Crystal, Symmetry, Case, Method, Result
La2Y5Hf6N15, Cm, -, r²SCAN, enthalpy of formation -1.90 eV/atom
TlDyP2Se6, P21, (001) surface, r2SCAN+rVV10, surface energy σ 0.27 J/m²
Rh4GeSbAs2, Pm, -, r2SCAN+rVV10, theoretical density 9.76 g/cc; energy above the lowest-energy combination of other phases 25 meV/atom; E_coh per atom 5.08 eV/atom; total density of states (TDOS) at EF 0.39 per eV per atom
rynersonite (CaTa2O6), -, -, "r2SCAN, of the electrons alone, at long wavelengths", optical anisotropy Δn 0.180; optical index n 2.133